- CaIrO3-type Al2O3 (Cmcm): HSE06 longest distance from Al to its first shell of neighbours 2.036 Å